Simulation summary

LaPd6Cu6 (C2/m), neutral Pd vacancy (site 1 of 3), 26-atom cell, from the pure elements / PET-OMAD-S (machine-learned potential) / E_form: 1.29 eV
orthorhombic Pb5CdS3Se3 (Pmm2, orthorhombic), neutral lead-site vacancy (site 4 of 5), 24-atom cell, from the pure elements / vdW-DF3-opt2 / E_form: 2.41 eV
Cs3CdCl5 (I4/mcm), neutral Cd vacancy, 36-atom cell, from the pure elements / r²SCAN+D3(BJ)-ATM / E_form: 5.39 eV
monoclinic Pd7In3 (C2/m, monoclinic), neutral palladium-site vacancy (site 1 of 4), 30-atom cell, Pd-rich / PBEsol (remark: doubtful: it relaxed to a cell whose proportions differ from the given one's by over 8%) / E_form: 1.35 eV
Ti3PtC2 (P63/mmc), neutral C interstitial, 48-atom cell, from the pure elements / PBEsol / E_form: 0.60 eV
trigonal Sr3Al2SnO9 (P-3m1, trigonal), neutral strontium-site vacancy (site 2 of 2), 45-atom cell, from the pure elements / rev-vdW-DF2 (remark: doubtful: it includes the strain energy of another functional's geometry) / E_form: 9.27 eV
tetragonal Sn3Si5 (P-4m2, tetragonal), neutral silicon-site vacancy (next to 4 Si), 32-atom cell, Sn-rich / MS0 (remark: doubtful: it includes the strain energy of another functional's geometry) / E_form: 4.29 eV
tetragonal Pd9Au2Zn (P4/mmm, tetragonal), neutral antisite palladium on the gold sublattice, 24-atom cell, from the pure elements / r²SCAN+D3(BJ)+SOC (remark: doubtful: it includes the strain energy of another functional's geometry) / E_form: 0.30 eV
Cd3InAlO6 (R3m), neutral H interstitial, 33-atom cell, from the pure elements / LDA (remark: doubtful: it includes the strain energy of another functional's geometry) / E_form: -0.55 eV
trigonal Ca2PdAu3In2 (P3m1, trigonal), neutral gold-site vacancy (next to 1 Au, 4 Ca, 3 In and 3 Pd), 32-atom cell, from the pure elements / r2SCAN / E_form: 1.24 eV
hexagonal In3AlO6 (P-6m2, hexagonal), neutral oxygen-site vacancy (next to 4 In), 30-atom cell, from the pure elements / r²SCAN+D3(BJ)-ATM / E_form: 3.98 eV
Ca2Pt3InGa4 (P-4m2), neutral Pt vacancy (8-fold site), 30-atom cell, from the pure elements / r²SCAN+SOC (remark: doubtful: it includes the strain energy of another functional's geometry) / E_form: 1.73 eV
KGeO6I (P312), neutral O vacancy, 27-atom cell, from the pure elements / MACE-MPA-0 (machine-learned potential) / E_form: 1.42 eV
cubic Sr2TiTaO6 (Fm-3m, cubic), neutral titanium-site vacancy, 40-atom cell, from the pure elements / PBEsol / E_form: 5.24 eV
hexagonal Ni6InSb (P-6m2, hexagonal), neutral antisite indium on the nickel sublattice (site 1 of 2), 24-atom cell, from the pure elements / LDA (remark: doubtful: it includes the strain energy of another functional's geometry) / E_form: 0.74 eV
tetragonal Na2BaSiSe4 (I-42m, tetragonal), neutral sodium-site vacancy, 32-atom cell, from the pure elements / r2SCAN / E_form: 3.11 eV